Simulation summary

When a free-standing (210) film of 12 cation layers cut from antipolar orthorhombic (Pbca) HfO2 (indexed on a 10.0 × 5.2 × 5.0 Å cell, bare) is calculated with r²SCAN+rVV10 (remark: not checked against measurements), the specific surface energy (mean of both faces) is 2.06 J m⁻², the energy above the bulk monoclinic (P21/c) polymorph is 414.5 meV per cation, the ΔE_bulk of the parent phase relative to the m-phase (P21/c) is 24.0 meV per cation and the magnitude of the vacuum potential step across the slab is 0.00 eV.
We ran one-shot HSE06 on r²SCAN+rVV10 orbitals and geometries on a free-standing ZrO2 slab (parent phase: polar orthorhombic Pca21, orientation: (011), cation layers: 8) (polar axis c, with 1 × (Cl⁻ added on the positive face and H⁺ added on the negative face) per 38 Å² cell) (remark: not checked against measurements) and found that its specific surface energy (mean of both faces, relative to the crystal and free HCl at 0 K) is 0.96 J m⁻², its energy with respect to the bulk monoclinic (P21/c) phase and isolated HCl at 0 K is 346.6 meV per cation and its ΔE_bulk of the parent phase relative to the m-phase (P21/c) is 62.4 meV per cation.
We ran one-shot HSE06 on r²SCAN+rVV10 orbitals and geometries on a substrate-free Hf0.5Zr0.5O2 film 6 cation layers thick, cut parallel to the (100) plane of the antipolar Pbca crystal (indexed on a 10.0 × 5.2 × 5.1 Å cell, Hf and Zr in alternate planes, with 1 × (O replaced by NH) on each face per 27 Å² cell) (remark: not checked against measurements) and found that its specific surface energy (mean of both faces, relative to the crystal and free NH3 and H2O at 0 K) is 2.52 J m⁻², its E − E_ref (ref.: bulk monoclinic P21/c with isolated NH3 and H2O at 0 K) is 748.9 meV per cation, its ΔE_bulk of the parent phase relative to the m-phase (P21/c) is 54.8 meV per cation and its substitution energy relative to the clean slab, per O replaced by NH, with NH3 as reactant and H2O as by-product (negative if exothermic) is 1.105 eV.